Computed values

| Formula | Case | Functional | Remark | Result |
|---|---|---|---|---|
| a-InZnO (In:Zn = 1:2) | O atom (bonded to 3 In and 1 Zn; 3.03 Å from the defect) at an O vacancy (charge +2; the missing O was bonded to 3 In and 1 Zn; nearest metals In at 2.2 Å, Zn at 2.2 Å, In at 2.5 Å, In at 2.5 Å and Zn at 3.2 Å) | HSE06 on r2SCAN geometries | such values missed their lab check; a learned potential made the glass; includes a lasting rearrangement of the glass | C_Q(¹⁷O) -1.48 MHz |
| amorphous 10:1:1 indium-gallium-zinc oxide | O atom (bonded to 3 In; 3.26 Å from the defect) at an O vacancy (charge +2; the missing O was bonded to 4 In; nearest metals In at 2.3 Å, In at 2.5 Å, In at 2.5 Å, In at 3.1 Å and In at 3.6 Å) | LAK on r2SCAN geometries | such values missed their lab check; a learned potential made the glass | C_Q(¹⁷O) 4.79 MHz |
| In₂O₃ (amorphous) | O atom (bonded to 3 In; 2.79 Å from the defect) at interstitial H (charge +1; as a hydroxyl; nearest metals In at 2.7 Å, In at 2.7 Å, In at 2.7 Å, In at 3.2 Å and In at 3.8 Å) | r2SCAN meta-GGA | such values missed their lab check; a learned potential made the glass; the structure isn't a minimum in HSE06 | C_Q(¹⁷O) 5.20 MHz; ηQ 0.24 |
| a-GaZnO (Ga:Zn = 1:1) | O atom (bonded to 2 Ga and 1 Zn; 3.37 Å from the defect) at interstitial H (charge +1; as a hydroxyl; nearest metals Zn at 2.3 Å, Ga at 2.6 Å, Ga at 2.6 Å, Zn at 2.6 Å and Zn at 2.7 Å) | HSE06 on r2SCAN geometries | such values missed their lab check; a learned potential made the glass | C_Q(¹⁷O) 4.71 MHz |
| a-GaZnO (Ga:Zn = 5:1) | O atom (bonded to 1 Ga and 2 Zn; 3.15 Å from the defect) at interstitial H (charge +1; as a hydroxyl; nearest metals Ga at 2.4 Å, Ga at 2.4 Å, Ga at 2.5 Å, Ga at 2.9 Å and Zn at 3.1 Å) | LAK on r2SCAN geometries | such values missed their lab check; a learned potential made the glass | C_Q(¹⁷O) 4.49 MHz |
| a-GaZnO (Ga:Zn = 2:1) | O atom (bonded to 2 Ga and 1 Zn; 3.84 Å from the defect) at an O vacancy with one H 4.1 Å away (charge -1; as H on metal; the missing O was bonded to 2 Ga and 1 Zn; the metals nearest to the vacant site are Zn at 1.3 Å, Ga at 1.4 Å, Ga at 2.5 Å, Ga at 3.3 Å and Ga at 3.7 Å) | HSE06 on r2SCAN geometries | such values missed their lab check; a learned potential made the glass; metals trap two of the electrons; includes a lasting rearrangement of the glass | C_Q(¹⁷O) 5.48 MHz |
| amorphous 3:2:1 indium-gallium-zinc oxide | O atom (bonded to 2 In and 1 Ga; to 2 In and 2 Ga without the defect; 2.67 Å from the defect) at an O vacancy (charge +2; the missing O was bonded to 2 In, 1 Ga and 1 Zn; nearest metals Ga at 2.0 Å, In at 2.1 Å, Zn at 2.2 Å, In at 2.2 Å and In at 3.4 Å) | LAK on r2SCAN geometries | such values missed their lab check; a learned potential made the glass | C_Q(¹⁷O) 3.17 MHz |
| a-InGaO (In:Ga = 3:1) | O atom (bonded to 1 In and 3 Ga; 3.37 Å from the defect) at an O vacancy holding one H (charge +1; as H on metal; the missing O was bonded to 3 In and 1 Ga; nearest metals In at 2.0 Å, In at 2.1 Å, Ga at 2.1 Å, In at 2.7 Å and Ga at 3.7 Å) | r2SCAN meta-GGA | such values missed their lab check; a learned potential made the glass | C_Q(¹⁷O) 3.16 MHz; ηQ 0.26 |
| amorphous 2:1:3 indium-gallium-zinc oxide | O atom (bonded to 2 In and 2 Zn at 1.95 to 2.24 Å), no defects, quench #3 | r2SCAN with semicore states | such values missed their lab check; a learned potential made the glass | C_Q(¹⁷O) 2.20 MHz |
| a-InZnO (In:Zn = 2:1) | O atom (bonded to 3 In and 1 Zn at 2.04 to 2.36 Å), no defects, quench #8 | LAK on r2SCAN geometries | such values missed their lab check; a learned potential made the glass | C_Q(¹⁷O) 2.84 MHz |
| amorphous 1:3:2 indium-gallium-zinc oxide | O atom (bonded to 1 In, 2 Ga and 1 Zn; 2.82 Å from the defect) at interstitial H (charge -1; as a hydroxyl; nearest metals Ga at 2.3 Å, Zn at 2.5 Å, Zn at 3.0 Å, In at 3.2 Å and Zn at 3.4 Å) | HSE06 on r2SCAN geometries | such values missed their lab check; a learned potential made the glass; metals trap two of the electrons, and in HSE06 such forms are almost never as stable as charge +1; the sign means little, as η is near 1 | C_Q(¹⁷O) 3.39 MHz |
| a-InGaO (In:Ga = 2:1) | O atom (bonded to 4 In; 3.51 Å from the defect) at an O vacancy holding one H (charge -1; as H on metal; the missing O was bonded to 2 In and 2 Ga; nearest metals In at 1.9 Å, Ga at 2.1 Å, In at 2.2 Å, Ga at 2.3 Å and Ga at 3.4 Å) | LAK on r2SCAN geometries | such values missed their lab check; a learned potential made the glass; it may ionize in a larger cell; metals trap two of the electrons, and in HSE06 such forms are almost never as stable as charge +1; includes a lasting rearrangement of the glass | C_Q(¹⁷O) 3.88 MHz |
| amorphous 5:1:3 indium-gallium-zinc oxide | O atom (bonded to 2 In, 1 Ga and 1 Zn; 2.59 Å from the defect) at an O vacancy holding two H (charge 0; as two H on metals; the missing O was bonded to 2 In, 1 Ga and 1 Zn; nearest metals Zn at 2.1 Å, Ga at 2.1 Å, In at 2.2 Å, In at 2.3 Å and In at 3.4 Å) | r2SCAN meta-GGA | such values missed their lab check; a learned potential made the glass | C_Q(¹⁷O) 2.32 MHz; ηQ 0.16 |
| amorphous 1:3:6 indium-gallium-zinc oxide | O atom (bonded to 1 Ga and 2 Zn; 3.85 Å from the defect) at an O vacancy with one H 4.2 Å away (charge -1; as H on metal; the missing O was bonded to 1 Ga and 3 Zn; the metals nearest to the vacant site are Zn at 1.4 Å, Zn at 1.4 Å, Zn at 1.6 Å, Zn at 3.4 Å and Zn at 3.4 Å) | HSE06 on r2SCAN geometries | such values missed their lab check; a learned potential made the glass; metals trap two of the electrons, and in HSE06 such forms are almost never as stable as charge +1 | C_Q(¹⁷O) 5.75 MHz |
| amorphous In-Ga-Zn oxide (In:Ga:Zn = 1:2:1) | O atom (bonded to 1 In and 2 Ga at 1.88 to 2.15 Å), defect-free, quenched sample 8 | LAK on r2SCAN geometries | such values missed their lab check; a learned potential made the glass | C_Q(¹⁷O) -4.00 MHz |
| amorphous In-Ga-Zn oxide (In:Ga:Zn = 1:1:2) | O atom (bonded to 1 Ga and 2 Zn; 3.51 Å from the defect) at an O vacancy (charge 0; the missing O was bonded to 1 In, 1 Ga and 2 Zn; nearest metals Zn at 1.8 Å, In at 1.9 Å, Zn at 1.9 Å, Ga at 2.5 Å and Zn at 3.4 Å) | LAK on r2SCAN geometries | such values missed their lab check; a learned potential made the glass | C_Q(¹⁷O) 4.01 MHz |
| a-InGaO (In:Ga = 1:2) | O atom (bonded to 1 In and 2 Ga; 3.06 Å from the defect) at an O vacancy holding two H (charge +2; as one H on metal and a hydroxyl; the missing O was bonded to 2 In and 1 Ga; nearest metals Ga at 1.9 Å, In at 2.7 Å, Ga at 3.0 Å, Ga at 3.2 Å and In at 3.4 Å) | HSE06 on r2SCAN geometries | such values missed their lab check; a learned potential made the glass | C_Q(¹⁷O) 4.85 MHz |
| amorphous In-Ga oxide (In:Ga = 1:5) | O atom (bonded to 1 In and 2 Ga; 2.89 Å from the defect) at an O vacancy holding two H (charge 0; as two H on metals; the missing O was bonded to 3 Ga; nearest metals Ga at 1.9 Å, Ga at 2.0 Å, Ga at 2.1 Å, Ga at 3.7 Å and Ga at 3.9 Å) | LAK on r2SCAN geometries | such values missed their lab check; a learned potential made the glass | C_Q(¹⁷O) 6.66 MHz |
| amorphous In-Zn oxide (In:Zn = 1:5) | O atom (bonded to 2 In and 3 Zn; 2.66 Å from the defect) at an O vacancy holding two H (charge +2; as one H on metal and a hydroxyl; the missing O was bonded to 2 In and 2 Zn; nearest metals Zn at 1.8 Å, In at 2.4 Å, In at 2.4 Å, Zn at 2.8 Å and Zn at 3.6 Å) | HSE06 on r2SCAN geometries | such values missed their lab check; a learned potential made the glass | C_Q(¹⁷O) 1.28 MHz |
| amorphous 5:1:6 indium-gallium-zinc oxide | O atom (bonded to 2 In and 2 Zn at 1.93 to 2.24 Å), no defects, quench #6 | LAK on r2SCAN geometries | such values missed their lab check; a learned potential made the glass | C_Q(¹⁷O) -1.75 MHz |
| a-InGaO (In:Ga = 1:1) | O atom (bonded to 2 In and 1 Ga; 3.37 Å from the defect) at an O vacancy holding one H (charge -1; as H on metal; the missing O was bonded to 2 In and 1 Ga; nearest metals Ga at 1.5 Å, In at 1.8 Å, In at 2.3 Å, Ga at 3.0 Å and Ga at 3.3 Å) | LAK on r2SCAN geometries | such values missed their lab check; a learned potential made the glass; it may ionize in a larger cell; metals trap two of the electrons, and in HSE06 such forms are almost never as stable as charge +1; the sign means little, as η is near 1 | C_Q(¹⁷O) -2.89 MHz |
| Ga₂O₃ (amorphous) | O atom (bonded to 3 Ga; 2.55 Å from the defect) at an O vacancy (charge +2; the missing O was bonded to 4 Ga; nearest metals Ga at 2.1 Å, Ga at 2.1 Å, Ga at 2.3 Å, Ga at 2.4 Å and Ga at 3.1 Å) | HSE06 on r2SCAN geometries | such values missed their lab check; a learned potential made the glass | C_Q(¹⁷O) 5.48 MHz |
| amorphous 3:1:1 indium-gallium-zinc oxide | O atom (bonded to 2 In and 1 Ga at 1.83 to 2.12 Å), no defects, quench #5 | r2SCAN with semicore states | such values missed their lab check; a learned potential made the glass | C_Q(¹⁷O) 2.94 MHz |
| amorphous 1:1:4 indium-gallium-zinc oxide | O atom (bonded to 1 Ga and 2 Zn; to 1 Ga and 3 Zn without the defect; 3.89 Å from the defect) at interstitial H (charge +1; as a hydroxyl; nearest metals Zn at 2.4 Å, In at 2.5 Å, Zn at 2.5 Å, In at 2.6 Å and Zn at 2.7 Å) | r2SCAN meta-GGA | such values missed their lab check; a learned potential made the glass; includes a lasting rearrangement of the glass | C_Q(¹⁷O) 4.14 MHz; ηQ 0.56 |
| amorphous 1:4:1 indium-gallium-zinc oxide | O atom (bonded to 1 In and 2 Ga; 3.42 Å from the defect) at interstitial H (charge -1; as a hydroxyl; nearest metals Zn at 2.4 Å, Ga at 2.4 Å, Ga at 2.4 Å, Ga at 2.5 Å and Ga at 2.7 Å) | LAK on r2SCAN geometries | such values missed their lab check; a learned potential made the glass; metals trap two of the electrons, and in HSE06 such forms are almost never as stable as charge +1; includes a lasting rearrangement of the glass | C_Q(¹⁷O) 4.18 MHz |
| a-GaZnO (Ga:Zn = 1:2) | O atom (bonded to 4 Zn; 3.87 Å from the defect) at an O vacancy with one H 2.1 Å away (charge +1; as H on metal; the missing O was bonded to 3 Ga; the metals nearest to the vacant site are Ga at 1.9 Å, Ga at 2.2 Å, Ga at 2.4 Å, Zn at 2.6 Å and Zn at 2.7 Å) | LAK on r2SCAN geometries | such values missed their lab check; a learned potential made the glass | C_Q(¹⁷O) 1.10 MHz |
| low-density a-InGaZnO₄ model with ρ = 5.53 g·cm⁻³ | O atom (bonded to 4 In; 3.35 Å from the defect) at an O vacancy with one H 2.7 Å away (charge -1; as H on metal; the missing O was bonded to 2 In and 1 Zn; the metals nearest to the vacant site are Zn at 1.7 Å, In at 1.7 Å, In at 2.3 Å, Zn at 3.2 Å and In at 3.3 Å) | r2SCAN meta-GGA | such values missed their lab check; a learned potential made the glass; metals trap two of the electrons, and in HSE06 such forms are almost never as stable as charge +1 | C_Q(¹⁷O) -1.89 MHz; ηQ 0.42 |
| amorphous In-Zn oxide (In:Zn = 1:3) | O atom (bonded to 2 In and 2 Zn at 2.03 to 2.28 Å), defect-free, quenched sample 6 | r2SCAN with semicore states | such values missed their lab check; a learned potential made the glass | C_Q(¹⁷O) 2.34 MHz |
| amorphous 4:1:1 indium-gallium-zinc oxide | O atom (bonded to 1 In, 1 Ga and 2 Zn; 2.89 Å from the defect) at an O vacancy with one H 3.2 Å away (charge -1; as H on metal; the missing O was bonded to 2 In, 1 Ga and 1 Zn; the metals nearest to the vacant site are Ga at 1.5 Å, In at 1.9 Å, In at 2.1 Å, Ga at 3.7 Å and In at 3.8 Å) | HSE06 on r2SCAN geometries | such values missed their lab check; a learned potential made the glass; it may ionize in a larger cell; metals trap two of the electrons, and in HSE06 such forms are almost never as stable as charge +1; includes a lasting rearrangement of the glass | C_Q(¹⁷O) -2.72 MHz |
| amorphous 2:1:2 indium-gallium-zinc oxide | O atom (bonded to 2 In and 2 Zn; 3.29 Å from the defect) at an O vacancy holding two H (charge +2; as one H on metal and a hydroxyl; the missing O was bonded to 2 In and 1 Zn; nearest metals In at 1.8 Å, Zn at 2.5 Å, Zn at 2.7 Å, In at 2.8 Å and Zn at 3.2 Å) | LAK on r2SCAN geometries | such values missed their lab check; a learned potential made the glass; the structure isn't a minimum in HSE06; includes a lasting rearrangement of the glass; the sign means little, as η is near 1 | C_Q(¹⁷O) 2.66 MHz |
| a-InZnO (In:Zn = 5:1) | O atom (bonded to 3 In and 1 Zn; 3.94 Å from the defect) at interstitial H (charge -1; as H on metal; nearest metals In at 1.9 Å, In at 1.9 Å, In at 3.1 Å, In at 3.3 Å and Zn at 3.4 Å) | LAK on r2SCAN geometries | such values missed their lab check; a learned potential made the glass; usually not the lowest form at this charge | C_Q(¹⁷O) 1.69 MHz |
| amorphous 3:1:2 indium-gallium-zinc oxide | O atom (bonded to 1 In and 2 Ga; 3.89 Å from the defect) at an O vacancy holding two H (charge 0; as two H on metals; the missing O was bonded to 4 In; nearest metals In at 2.1 Å, In at 2.2 Å, In at 2.5 Å, In at 2.5 Å and Ga at 3.6 Å) | LAK on r2SCAN geometries | such values missed their lab check; a learned potential made the glass | C_Q(¹⁷O) 4.53 MHz |